Computed values

amorphous InGaZnO4 of low density (4.75 g/cm³), O atom (bonded to 1 In, 1 Ga and 1 Zn; 3.28 Å from the defect) at interstitial H (charge -1; as H on metal; nearest metals Ga at 1.6 Å, Zn at 2.4 Å, Ga at 3.3 Å, Zn at 3.4 Å and Zn at 3.5 Å); HSE06 on r2SCAN geometries (remark: such values missed their lab check; a learned potential made the glass; usually not the lowest form at this charge); ¹⁷O quadrupole coupling constant (C_Q): 4.27 MHz